At the LDA level, Cd₄SnS₃Te₂ in I4mm (with the lattice vectors of Pb₄SnS₃Te₂) shows a mean distance to the nearest neighbour of 2.645 Å and a mean distance from the Cd site to its 6 nearest neighbours of 3.024 Å.
According to LDA, MoSeTe in P6₃mc (+0.8% biaxial strain parallel to (0001)) has an energy relative to the unstrained cell of 1.584 meV/atom and a mean in-plane stress, positive in tension of 1.532 GPa.
According to r²SCAN, PtCoNi₂Ge₂Si₂ in Pm has a density of states within about 0.2 eV of the Fermi level of 0.272 states/eV per atom.
At the rev-vdW-DF2 level, PbZnNCl in P3m1 (+1.5% biaxial strain parallel to (0001)) shows a mean electron mass of 0.37 m_e.
At the LDA level, ordered Sn₀.₅Ge₀.₅S in Cm (-1.5% biaxial strain parallel to (001)) shows an energy relative to the unstrained cell of 2.588 meV/atom and a mean in-plane stress, positive in tension of -1.256 GPa.
At the HSE06@PBE level, ordered InGa₀.₅Al₀.₅S₃ in R3 shows a calculated band gap of 1.55 eV.
At the GW (G0W0 from PBE) level, ZrGeSi2O8 in C2/m (+2.4% biaxial strain in the (001) plane, other dimensions held) shows a calculated smallest direct gap of 4.618 eV.
At the PBEsol level, ordered W₀.₇₅Mo₀.₂₅Se₂ in Pmm2 (at 6 GPa) shows a hole mass (harmonic mean over directions) of 0.699 m_e.
According to PBEsol, Pd₂ScHg in Fm3̄m has a calculated band gap of 0.00 eV.
At the PET-MAD-S 1.6 (machine-learned potential) level, AlB3N4 in P3m1 (+1% biaxial strain in the (11-20) plane) shows an energy relative to the unstrained cell of 3.499 meV/atom and a mean in-plane stress, positive in tension of 7.800 GPa.
According to GW (G0W0 from PBE), NaLiSiH₆ in F4̄3m (ε = +1% along [111], all other strain components zero) has a calculated smallest direct gap of 4.199 eV.
According to PET-OMat-S (machine-learned potential), ZrMo₂N₃ in P6₃22 (+2.4% biaxial strain parallel to (112̄0)) has an energy relative to the unstrained cell of 19.60 meV/atom and a mean in-plane stress, positive in tension of 11.32 GPa.